{"formula": "Hf3Ta2Si3", "sg": "P63/mcm, #193", "case": "(10-11) slab", "xc": "DFT (r2SCAN)", "surface energy [J/m²]": 2.42}
{"formula": "MnFeCo2", "sg": "P4/mmm, #123", "xc": "DFT (r2SCAN)", "energy of formation [eV per atom]": -0.20}
{"formula": "Hf2Ta6C6N3", "sg": "C2/m", "xc": "DFT (r2SCAN)", "energy of formation [eV per atom]": -0.93}
{"formula": "ZnMoO4", "sg": "P2/c", "xc": "DFT (r2SCAN)", "bulk modulus [GPa]": 148}
{"formula": "NiPd3", "sg": "P4/mmm", "case": "(101) surface", "xc": "DFT (r2SCAN)", "surface energy [J/m²]": 1.75}
{"formula": "Fe5Al4Si", "sg": "P4/mmm", "xc": "DFT (r2SCAN)", "energy of the cheapest swap of two unlike atoms [eV]": 0.36}
{"formula": "In3TiSe3S2", "sg": "P-3", "xc": "the study of doping limits (r²SCAN+rVV10, against HSE06's band edges)", "p-type doping limit above the valence-band top [eV]": 0.60, "n-type doping limit below the conduction-band bottom [eV]": -2.36}
{"formula": "Y7CdGa16", "sg": "Amm2, #38", "case": "(211) slab", "xc": "DFT (r2SCAN)", "surface energy [J/m²]": 1.19}